| Formula | Symmetry | Case | Method | Remark | Theoretical electronic band gap [eV] | experimental value |
|---|---|---|---|---|---|---|
| ordered In$_{0.8}$Al$_{0.2}$N | Cm | -0.5% biaxial strain parallel to (001) | DFT-HSE06 | - | 1.1 | - |
| Sn$_2$WS$_2$Se$_4$ | P3m1 | pressure: 3 GPa | HSEsol | - | 0.0 | - |
| MoSnPtSe$_6$ | P3m1 | - | PBEsol+DMFT | - | 0.0 | - |
| Au$_4$MgSb$_2$ | P4$_2$/mnm | - | PBEsol+D3 | - | 0.0 | - |
| C$_{23}$H$_{11}$F$_5$O$_2$S$_2$ | P$\bar{1}$ | pressure: 2 GPa | r²SCAN+D3(BJ) | - | 1.7 | - |
| ordered CdS$_{0.6}$Te$_{0.4}$ | Imm2 | +1.5% (010) biaxial strain, out-of-plane dimension fixed | DFT-PBEsol | - | 0.2 | CdS0.6Te0.4 (alloy): optical gap 1.54 eV (film, direct allowed transition, Tauc plot) |
| SnCaO$_3$ | P4/mbm | - | DFT (LDA) | - | 2.5 | SnCaO3 (orthorhombic perovskite, Pnma): band gap 4.4 eV |
| SnZr$_2$S$_6$ | P$\bar{3}$m1 | -2.4% biaxial strain parallel to (0001) | rev-vdW-DF2 | - | 0.6 | - |
| In7GaP2As6 | Pmm2 | +2% biaxial strain in the (001) plane | AM05 | - | 0.0 | - |
| RuNb$_{11}$ | Immm | uniaxially strained by +1.5% along [010] | DFT-r2SCAN | - | 0.0 | - |
| SbAs$_3$Se$_6$ | P2$_1$/m | uniaxially strained by -0.8% along [100] | HLE17 | - | 0.8 | - |
| ordered CoGa$_{0.2}$Al$_{0.8}$ | P4/mmm | - | DFT-HSE06 | - | 0.0 | - |
| Mg2SiGeO6 | P1 | +0.75% uniaxial strain along [001] | DFT-PBEsol | doubtful: it relaxed to a cell whose proportions differ from the given one's by over 8% | 0.7 | - |
| CrV$_4$Se$_4$ | I4/m | - | DFT-HSE06 | - | 0.8 | - |
| SnPt2S2Se4 | P-3m1 | - | MS0 | doubtful: the gap is so narrow that the bands may be crossed or inverted | 0.1 | - |
| C$_{10}$H$_2$CuF$_{12}$O$_4$ | P$\bar{1}$ | - | r²SCAN+D3(BJ) | - | 1.8 | - |